Task: estimate the transition-state theory on ωB97M-V//r2SCAN+rVV10 result for the reaction C3H9Si* + H2O → C3H10OSi + H* at a full inhibitor layer of (dimethylamino)trimethylsilane (bound by SiMe3(NMe2) + H* → SiC3H9* + C2H7N; 2.8 per nm²) on a-SiO₂ (4.1 OH/nm²) (surface cell area 1.45 nm², p = 10 Pa) (remark: r2SCAN+rVV10 missed its lab check on layers' densities and losses; one patch of a glass that a learned potential made; the slab has a lower form).
Answer: Arrhenius activation energy referenced to the adsorbed state at 250 °C 1.72 eV, log10 of the rate constant from the adsorbed state in s⁻¹ at 250 °C -5.1, log10 of the reverse rate constant in s⁻¹ at 250 °C -1.5 and log10 of the reactive sticking probability at 250 °C -16.3